{"compound": "Ca3Al3SbSi2O14", "space_group": "P321", "method": "r²SCAN+U, scaled to measurement", "r2SCAN+U-derived photon energy of Mn(II) emission [eV]": 1.96}
{"compound": "CaPb2TeO6", "space_group": "R-3", "method": "r²SCAN+U, scaled to measurement", "r2SCAN+U-derived photon energy of Mn(II) emission [eV]": 2.18}
{"compound": "perovskite potassium magnesium trifluoride", "space_group": "Pm-3m", "method": "r²SCAN+U, scaled to measurement", "r2SCAN+U-derived photon energy of Mn(II) emission [eV]": 2.07}
{"compound": "Mg2ZnSeS2", "space_group": "Cmc21", "method": "r²SCAN+U, scaled to measurement", "r2SCAN+U-derived photon energy of Mn(II) emission [eV]": 2.34}
{"compound": "CsMg2P3O10", "space_group": "Pbcn", "method": "r²SCAN+U, scaled to measurement", "r2SCAN+U-derived photon energy of Mn(II) emission [eV]": 1.86}
{"compound": "Mg2ZnO3", "space_group": "P-3m1", "system": "ion: Mn2+, site: Mg", "method": "r²SCAN+U, scaled to measurement", "r2SCAN+U-derived photon energy of Mn(II) emission [eV]": 1.693}
{"compound": "ZnBe2Se3", "space_group": "Cc", "method": "r²SCAN+U, scaled to measurement", "r2SCAN+U-derived photon energy of Mn(II) emission [eV]": 2.12}
{"compound": "CuMg2GaS4", "space_group": "I-42m", "method": "r²SCAN+U, scaled to measurement", "r2SCAN+U-derived photon energy of Mn(II) emission [eV]": 2.14}